Calculated properties

Task: estimate the LAK on r2SCAN geometries result for a Zn atom (bonded to 4 O at 1.98 to 2.02 Å) (the higher in coupling of 2 such) in amorphous InZnO_x (In/Zn = 1/5) (defect-free, quenched sample 5) (remark: such values missed their lab check; a learned potential made the glass).
Answer: quadrupole coupling C_Q of ⁶⁷Zn 18.7 MHz

Task: estimate the r2SCAN with semicore states result for a Zn atom (bonded to 3 O at 1.88 to 1.92 Å) in amorphous In-Zn oxide (In:Zn = 1:3) (defect-free, quenched sample 6) (remark: such values missed their lab check; a learned potential made the glass).
Answer: quadrupole coupling C_Q of ⁶⁷Zn 57.5 MHz